Computed values

PdPtMg₄Ge₂, (11-20)-oriented film, approximately 9 Å thick, with Cd on the outermost Mg sites
functional: AM05
density of states within about 0.2 eV of the Fermi energy: 0.279 states/eV per atom

Ta₄Ca₄SO₁₃ (Pmm2), dopant pair: middle
functional: MACE-MPA-0 (machine-learned potential)
defect pairing energy (negative when pairing is favourable): -1.952 eV

zircon-type ScVO4 (I41/amd), C substituting for O, 1 in 24
functional: MS0
net spin magnetic moment per cell: 2.001 Bohr magnetons
maximum spin magnetic moment on a single atom: 0.667 Bohr magnetons

Ga₃AlLa₃ (Imm2)
functional: PBEsol
average volume per atom: 25 Å³ per atom